| compound | space group | case | functional | remark | ω_max(Γ) [cm⁻¹] | measured |
|---|---|---|---|---|---|---|
| EuPtAlGe₂ | Imm2 | - | MACE-MPA-0 (machine-learned potential) | without LO-TO splitting | 300 | - |
| ordered Cs₁.₅Rb₀.₅PtCl₆ | P-4m2 | +6.75% [001]/[100] shear strain | DFT (PBE) | without LO-TO splitting | 318 | - |
| ordered Mg₀.₅Cd₀.₅S | P3m1 | - | DFT-LDA | without LO-TO splitting | 342 | - |
| CaAl₂ZrO₆ | R32 | - | rigid-ion Morse (force field) | without LO-TO splitting | 931 | - |
| MnSe | P6₃/mmc | P = 4 GPa | PET-OMat-S (machine-learned potential) | not the ground state; without LO-TO splitting | 211 | - |
| rock salt SnS | Fm-3m | - | LDA+SOC | without LO-TO splitting | 70 | - |
| KSb₂NbO₆ | P4mm | - | PBE+D3(BJ) | without LO-TO splitting | 827 | - |
| ordered K₀.₅Li₀.₅BiO₃ | R32 | - | SevenNet-l3i5 (machine-learned potential) | without LO-TO splitting | 641 | - |
| rutile SnO₂ | P4₂/mnm | (001) biaxial strain, ε = +2% | rigid-ion Morse (force field) | without LO-TO splitting | 813 | unstrained SnO2 (rutile, P42/mnm): highest zone-centre phonon = 782 cm⁻¹ (single crystal, B2g) |
| ordered Sn₀.₅Ge₀.₂₅Si₀.₂₅O₂ | Cmm2 | - | DFT (PBEsol) | without LO-TO splitting | 811 | - |
| cubic perovskite BaMoO₃ | Pm-3m | (110) biaxial strain, ε = +2% | DFT (PBEsol) | without LO-TO splitting | 552 | - |
| Sr₂ZnN₂ | I4/mmm | (001) biaxial strain, ε = +1% | PET-MAD-S 1.6 (machine-learned potential) | without LO-TO splitting | 681 | - |